According to r²SCAN+rVV10 with HSE06 band edges, R-3m As(0001) on Imma SiB3(110) (remark: this method failed a lab check: a barrier's change between two metals on one substrate) has an electron barrier of 0.92 eV and a hole barrier of 1.27 eV.
At the HSE06 + SOC level, InAs0.5625P0.4375/InAs on InP(001) shows an electron barrier from the first layer into the second of -0.212 eV, a hole barrier from the first layer into the second of -0.237 eV, a calculated first layer's gap of 0.767 eV and a calculated second layer's gap of 0.319 eV.
According to r2SCAN, ScCo/SiGe(001) has an interface energy of -0.21 J/m².
According to r2SCAN, the amorphous La₀.₈Hf₀.₂O₁.₃₇N₀.₁₅/Si interface (remark: a learned potential made the glass; this method failed its lab check) has an insulator density of 6.724 g/cm³ and an insulator's optical permittivity of 4.479.
At the r²SCAN+rVV10 level, the tetragonal HfO₂(001) (distorted by relaxation)/orthorhombic NiSi(001) interface (remark: an idealized interface; this method failed its lab check) shows an inverse interface capacitance with frozen ions of 1.2 m²/F and an added equivalent oxide thickness with frozen ions of 0.4 Å.
At the r²SCAN+rVV10 level, P63/mcm Mn5Ge3(0001) on P-3m1 SrZn2P2(0001) shows a shortest distance across of 2.28 Å and an interface dipole of -1.02 eV.
According to r²SCAN+rVV10, Fm-3m K2SiF6(110) on Immm CsS(011) has a work of separation of 0.23 J/m², a shortest distance across of 2.83 Å and an interface dipole of 0.69 eV.
At the r²SCAN with HSE06 band edges level, Co/AlGaN₂(0001) (remark: this method failed its lab check) shows an electron barrier of 2.26 eV and a hole barrier of 1.92 eV.
At the r2SCAN level, HfC on O-terminated diamond(001) shows an interface energy of -0.60 J/m².
According to r²SCAN+rVV10, the 2D heterostructure HfSSe/MoTe₂ has a binding energy of 15.67 meV/Å², a spacing of 3.662 Å and an interface dipole of 0.134 eV.
At the r²SCAN with HSE06 band edges level, crystalline Nb3Sc on amorphous Al2O3 with 4.5 O/nm² between them (remark: a learned potential made the glass; doubtful) shows a hole barrier of 4.974 eV.
At the r²SCAN+rVV10 level, the hexagonal CaIn₂P₂(0001)/rhombohedral InSe(0001) interface shows a work of separation of 0.80 J/m², a shortest distance across of 3.23 Å and an interface dipole of -0.21 eV.